Computed values

## MnNi2Pt3 intermetallic in Pmmm
r2SCAN results
crystallographic density Dx: 15.37 g/cm^3
energy relative to competing phases: 32 meV per atom
E_coh: 5.25 eV per atom
N(EF): 0.79 per eV per atom

## NaLa2S3 (sodium lanthanum sulfide) in P-3m1, (01-13) surface plane
r2SCAN results
surface energy σ: 0.53 J m-2

## LaZr3N5 (lanthanum zirconium nitride) in C2/m, (10-2) surface plane
r2SCAN results
surface energy σ: 1.65 J m-2

## Cu3ZnTi24Se48I in Pm
r2SCAN+rVV10 results
exfoliation energy: 6.4 meV Å⁻²